DFT results

With scalar-relativistic r2SCAN, we obtain for the Co–Re pair (neutral atoms, isolated) (lowest electronic state found, the interaction energy over the bare nuclei's repulsion) (remark: not checked against measurements) a screening function (0.3 Å apart) of 0.113, a screening function (0.35 Å apart) of 0.0872, a screening function (0.4 Å apart) of 0.0672, a screening function (0.45 Å apart) of 0.0527, a screening function (0.5 Å apart) of 0.0419 and a screening function (0.6 Å apart) of 0.0270.
Calculations on the Al–Rb pair (neutral atoms, isolated) (lowest electronic state found, the interaction energy over the bare nuclei's repulsion) with scalar-relativistic r2SCAN (remark: not checked against measurements) yield a screening function (0.5 Å apart) of 0.0727, a screening function (0.6 Å apart) of 0.0498, a screening function (0.7 Å apart) of 0.0346, a screening function (0.8 Å apart) of 0.0254, a screening function (0.9 Å apart) of 0.0194 and a screening function (1 Å apart) of 0.0151.
Calculations on an isolated pair of neutral S and Nb atoms (lowest electronic state found, the interaction energy over the bare nuclei's repulsion) with scalar-relativistic r2SCAN (remark: not checked against measurements) yield a screening function (1.1 Å apart) of 0.00832, a screening function (1.2 Å apart) of 0.00576, a screening function (1.3 Å apart) of 0.00383, a screening function (1.4 Å apart) of 0.00237, a screening function (1.5 Å apart) of 0.00127 and a screening function (1.6 Å apart) of 0.000450.
Calculations on the Be–Nb pair (neutral atoms, isolated) (lowest electronic state found, the interaction energy over the bare nuclei's repulsion) with scalar-relativistic r2SCAN (remark: not checked against measurements) yield a screening function (0.35 Å apart) of 0.149, a screening function (0.4 Å apart) of 0.121, a screening function (0.45 Å apart) of 0.0987, a screening function (0.5 Å apart) of 0.0811, a screening function (0.6 Å apart) of 0.0566 and a screening function (0.7 Å apart) of 0.0405.
With scalar-relativistic r2SCAN, we obtain for the Mn–Ir pair (neutral atoms, isolated) (lowest electronic state found, the interaction energy over the bare nuclei's repulsion) (remark: not checked against measurements; lacks spin-orbit coupling, which matters here) a screening function (1 Å apart) of 0.00492, a screening function (1.1 Å apart) of 0.00321, a screening function (1.2 Å apart) of 0.00205, a screening function (1.3 Å apart) of 0.00126, a screening function (1.4 Å apart) of 0.000748 and a screening function (1.5 Å apart) of 0.000419.
With scalar-relativistic r2SCAN, we obtain for an isolated pair of neutral Zn and Ba atoms (lowest electronic state found, the interaction energy over the bare nuclei's repulsion) (remark: not checked against measurements) a screening function (1.3 Å apart) of 0.00272, a screening function (1.4 Å apart) of 0.00201, a screening function (1.5 Å apart) of 0.00148, a screening function (1.6 Å apart) of 0.00110, a screening function (1.8 Å apart) of 0.000616 and a screening function (2 Å apart) of 0.000350.
With scalar-relativistic r2SCAN, we obtain for the O–Ir pair (neutral atoms, isolated) (lowest electronic state found, the interaction energy over the bare nuclei's repulsion) (remark: not checked against measurements; lacks spin-orbit coupling, which matters here) a screening function (1.4 Å apart) of -0.000310 and a screening function (1.5 Å apart) of -0.000694.
With scalar-relativistic r2SCAN, we obtain for the Ne–Pb pair (neutral atoms, isolated) (lowest electronic state found, the interaction energy over the bare nuclei's repulsion) (remark: not checked against measurements; lacks spin-orbit coupling, which matters here) a screening function (2.6 Å apart) of 1.1e-05 and a screening function (2.8 Å apart) of -2.27e-06.
With scalar-relativistic r2SCAN, we obtain for an isolated pair of neutral Sc and Ti atoms (lowest electronic state found, the interaction energy over the bare nuclei's repulsion) (remark: not checked against measurements; r2SCAN's free Ti atom has a configuration that isn't the lowest in CCSD(T)) a screening function (0.8 Å apart) of 0.0214, a screening function (0.9 Å apart) of 0.0151, a screening function (1 Å apart) of 0.0107, a screening function (1.1 Å apart) of 0.00746, a screening function (1.2 Å apart) of 0.00511 and a screening function (1.3 Å apart) of 0.00336.
With scalar-relativistic r2SCAN, we obtain for the Al–V pair (neutral atoms, isolated) (lowest electronic state found, the interaction energy over the bare nuclei's repulsion) (remark: not checked against measurements; r2SCAN's free V atom has a configuration that isn't the lowest in CCSD(T)) a screening function (1.4 Å apart) of 0.00377, a screening function (1.5 Å apart) of 0.00266, a screening function (1.6 Å apart) of 0.00186, a screening function (1.8 Å apart) of 0.000593, a screening function (2 Å apart) of -0.000240 and a screening function (2.2 Å apart) of -0.000725.
With scalar-relativistic r2SCAN, we obtain for an isolated pair of neutral In and Sb atoms (lowest electronic state found, the interaction energy over the bare nuclei's repulsion) (remark: not checked against measurements) a screening function (1.4 Å apart) of 0.00189, a screening function (1.5 Å apart) of 0.00132, a screening function (1.6 Å apart) of 0.000913, a screening function (1.8 Å apart) of 0.000411, a screening function (2 Å apart) of 0.000149 and a screening function (2.2 Å apart) of 1.04e-05.
With scalar-relativistic r2SCAN, we obtain for the Tc–W pair (neutral atoms, isolated) (lowest electronic state found, the interaction energy over the bare nuclei's repulsion) (remark: not checked against measurements) a screening function (0.8 Å apart) of 0.0109, a screening function (0.9 Å apart) of 0.00720 and a screening function (1 Å apart) of 0.00471.
With scalar-relativistic r2SCAN, we obtain for the As–Ta pair (neutral atoms, isolated) (lowest electronic state found, the interaction energy over the bare nuclei's repulsion) (remark: not checked against measurements) a screening function (0.35 Å apart) of 0.0839, a screening function (0.4 Å apart) of 0.0650, a screening function (0.45 Å apart) of 0.0513, a screening function (0.5 Å apart) of 0.0410, a screening function (0.6 Å apart) of 0.0260 and a screening function (0.7 Å apart) of 0.0166.
Calculations on an isolated pair of neutral Cr and Tl atoms (lowest electronic state found, the interaction energy over the bare nuclei's repulsion) with scalar-relativistic r2SCAN (remark: not checked against measurements; lacks spin-orbit coupling, which matters here) yield a screening function (1.6 Å apart) of 0.000945, a screening function (1.8 Å apart) of 0.000446, a screening function (2 Å apart) of 0.000183, a screening function (2.2 Å apart) of 4.77e-05, a screening function (2.4 Å apart) of -3.01e-05 and a screening function (2.6 Å apart) of -7.55e-05.
Calculations on the O–Co pair (neutral atoms, isolated) (lowest electronic state found, the interaction energy over the bare nuclei's repulsion) with scalar-relativistic r2SCAN (remark: not checked against measurements) yield a screening function (0.4 Å apart) of 0.111, a screening function (0.45 Å apart) of 0.0870, a screening function (0.5 Å apart) of 0.0675 and a screening function (0.6 Å apart) of 0.0411.
Calculations on an isolated pair of neutral Si and Fe atoms (lowest electronic state found, the interaction energy over the bare nuclei's repulsion) with scalar-relativistic r2SCAN (remark: not checked against measurements) yield a screening function (0.2 Å apart) of 0.267, a screening function (0.25 Å apart) of 0.214, a screening function (0.3 Å apart) of 0.168, a screening function (0.35 Å apart) of 0.132, a screening function (0.4 Å apart) of 0.106 and a screening function (0.45 Å apart) of 0.0857.